First-principles data

Compound, Space group, Case, Functional, Remark, Result
LaY, P-6m2, at 2 GPa, LDA, -, relative change in volume ΔV/V0 -4.770 %
RuCo3, C2/m, -, GGA-PBE, -, magnetization M 1.0 μ_B/atom
cubic SrZrO3, -, at 3 GPa, GGA-PBEsol, -, softest optical mode frequency at q = 0 (negative if unstable) -77.32 cm⁻¹
CuCrNI, R3m, -, rev-vdW-DF2, not the ground state, D(E) averaged from about 0.2 eV below to about 0.2 eV above EF 0.535 states/eV per atom; Fermi velocity averaged over the Fermi surface 2.464 10⁵ m/s; spin polarisation in the vicinity of the Fermi level 66.73 %; highest spin magnetic moment among all atomic sites 2.997 μ_B